Calculated properties

When PbCr2SeO8 (Cmmm, No. 65) is calculated with r²SCAN+U, the Λ50 (r2SCAN+U phonon BTE, 300 K) is 42.2 nm and the four-phonon scattering fraction for heat-carrying modes at room temperature from the Boltzmann transport equation with r2SCAN+U is 9.0 %.
When sarcopside-type Ni3(PO4)2 is calculated with r²SCAN+U, the Λ50 (r2SCAN+U phonon BTE, 300 K) is 48.5 nm, the four-phonon scattering fraction for heat-carrying modes at room temperature from the Boltzmann transport equation with r2SCAN+U is 3.5 % and the enhancement of lattice thermal conductivity by isotopic purification at room temperature (r2SCAN+U) is 1.0 %.
We ran r²SCAN+U on Mg3Mn2O7 (Cmc21, No. 36) and found that its Λ50 (r2SCAN+U phonon BTE, 300 K) is 35.4 nm and its four-phonon scattering fraction for heat-carrying modes at room temperature from the Boltzmann transport equation with r2SCAN+U is 13.6 %.
We ran r²SCAN+U on BaCr2O6 (Cmcm) and found that its Λ50 (r2SCAN+U phonon BTE, 300 K) is 3.2 nm and its four-phonon scattering fraction for heat-carrying modes at room temperature from the Boltzmann transport equation with r2SCAN+U is 16.9 %.
We ran r²SCAN+U on CaCuO2 (P4/mmm, No. 123) and found that its Λ50 (r2SCAN+U phonon BTE, 300 K) is 9.6 nm, its four-phonon scattering fraction for heat-carrying modes at room temperature from the Boltzmann transport equation with r2SCAN+U is 15.0 % and its fraction of bulk lattice thermal conductivity retained at a grain size of 50 nm (300 K, r2SCAN+U) is 73.5 %.
When LiMn2O(PO4)2 (Pnma, No. 62) is calculated with r²SCAN+U, the Λ50 (r2SCAN+U phonon BTE, 300 K) is 23.0 nm and the four-phonon scattering fraction for heat-carrying modes at room temperature from the Boltzmann transport equation with r2SCAN+U is 18.5 %.
We ran r²SCAN+U on ScV2O6 (Cm, No. 8) and found that its Λ50 (r2SCAN+U phonon BTE, 300 K) is 7.1 nm and its four-phonon scattering fraction for heat-carrying modes at room temperature from the Boltzmann transport equation with r2SCAN+U is 11.8 %.
When CoTi2O5 (Cmcm, No. 63) is calculated with r²SCAN+U, the Λ50 (r2SCAN+U phonon BTE, 300 K) is 56.6 nm, the four-phonon scattering fraction for heat-carrying modes at room temperature from the Boltzmann transport equation with r2SCAN+U is 8.1 % and the enhancement of lattice thermal conductivity by isotopic purification at room temperature (r2SCAN+U) is 0.2 %.
When MnWO4 (P2/c, No. 13) is calculated with r²SCAN+U, the Λ50 (r2SCAN+U phonon BTE, 300 K) is 20.9 nm, the four-phonon scattering fraction for heat-carrying modes at room temperature from the Boltzmann transport equation with r2SCAN+U is 5.1 % and the fraction of bulk lattice thermal conductivity retained at a grain size of 50 nm (300 K, r2SCAN+U) is 65.5 %.
When Ag2CuFeO4 (P2/m, No. 10) is calculated with r²SCAN+U, the Λ50 (r2SCAN+U phonon BTE, 300 K) is 51.6 nm and the four-phonon scattering fraction for heat-carrying modes at room temperature from the Boltzmann transport equation with r2SCAN+U is 16.8 %.
We ran r²SCAN+U on Ba2Cu(AsO4)2 (C2/m, No. 12) and found that its Λ50 (r2SCAN+U phonon BTE, 300 K) is 13.9 nm and its four-phonon scattering fraction for heat-carrying modes at room temperature from the Boltzmann transport equation with r2SCAN+U is 18.0 %.
When Al2V2O7 (C2/c, No. 15) is calculated with r²SCAN+U, the Λ50 (r2SCAN+U phonon BTE, 300 K) is 11.5 nm, the four-phonon scattering fraction for heat-carrying modes at room temperature from the Boltzmann transport equation with r2SCAN+U is 9.4 % and the fraction of bulk lattice thermal conductivity retained at a grain size of 50 nm (300 K, r2SCAN+U) is 74.1 %.